Computed values

formula  symmetry  method  result
ZnSiP  C2/m  r²SCAN  mean electron effective mass 0.30 m_e
Zr3WMn8  P1  r²SCAN  magnetisation 0.30 T; spin polarisation at Fermi level -10 %
RbK3(SeO3)2  P-3  r²SCAN  formation energy -1.6 eV/atom
EuGdAl3O7  P21  r²SCAN  electron density of states mass 0.44 m_e; effective density of conduction states at 300 K 7.3e+18 per cm³; distance to the next conduction band of its spin 0.13 eV; distance to the conduction bottom of the other spin 0.07 eV; hole density of states mass 44 m_e; effective density of valence states at 300 K 7.4e+21 per cm³
Rb2PbHfTe4  P2/m  r2SCAN+rVV10  field gradient Vzz (Pb) 5.42 ×10²¹ V/m²; field gradient's asymmetry (Pb) 0.10; field gradient Vzz (Hf) -14.5 ×10²¹ V/m²; field gradient's asymmetry (Hf) 0.12; quadrupole coupling size (Hf) 1179 MHz; highest NQR line (Hf) 252 MHz
MnAm(SeO3)2Cl  P-1  r2SCAN+U  nearest neighbours (Se–O) 1.70 Å; nearest neighbours (Mn–O) 2.14 Å; nearest neighbours (Am–O) 2.37 Å; nearest neighbours (Mn–Cl) 2.64 Å
Ba2Ru2Si2C  C2/m  r²SCAN  formation energy -0.5 eV/atom
Li2MnZr6Cl15  I4/mmm  r²SCAN  formation energy -1.9 eV/atom
C4H12N2O9SU  C2/m  r2SCAN+rVV10  nearest neighbours (H–C) 1.09 Å; nearest neighbours (N–O) 1.21 Å; nearest neighbours (O–S) 1.44 Å; nearest neighbours (N–C) 1.49 Å; nearest neighbours (U–O) 1.77 Å
KTaVO5  C2/c  HSE  computed least direct gap 2.38 eV; computed band gap with spin-orbit coupling 2.26 eV
Cu2Au2Si  Fmm2  r²SCAN  plasma frequency 3.83 eV; rms Fermi velocity 8.00 ×10⁵ m/s; resistivity times mean free path 28.4 ×10⁻¹⁶ Ω m²; lowest plasma frequency 3.34 eV; highest plasma frequency 4.12 eV; resistivity times mean free path along best axis 25.6 ×10⁻¹⁶ Ω m²
La2AlSi3  Imm2  r²SCAN  shear modulus 50.1 GPa; Young's modulus 124 GPa; Poisson ratio 0.24; density 4.80 g/cm³; hydrostatic bulk modulus 77.5 GPa; universal anisotropy index 0.38